GeSi3O8 in P2/m (+1% biaxial strain in the (001) plane) was studied in GGA-PBEsol, where its effective mass of electrons equals 0.44 m₀. Within GGA-PBE, MgZn4O5 in Cm (-2.4% biaxial strain in the (100) plane) (remark: doubtful: the differences between the cells may be largely numerical noise or rounding) is found to have an effective mass of electrons of 0.19 m₀. Within LDA, CuInGeS4 in I-4 (+2.4% biaxial strain in the (001) plane) is found to have an effective mass of electrons of 0.19 m₀. Within PBE+D3, ordered Ge0.5Si0.5O2 in P21/c (+0.75% uniaxial deformation along [001]) is found to have an effective mass of electrons of 0.36 m₀. Cs2LiGaCl6 in P4/mmm was studied in GGA-PBEsol, where its effective mass of electrons equals 0.62 m₀. Cd2SSe in P3m1 (+0.75% biaxial strain in the (11-20) plane) was studied in GGA-PBEsol, where its effective mass of electrons equals 0.08 m₀. ScN (scandium(III) nitride) in P63/mmc was studied in GLLB-SC, where its effective mass of electrons equals 0.45 m₀. PbZrO3 (lead(II) zirconate) in Amm2 was studied in LDA, where its effective mass of electrons equals 0.33 m₀.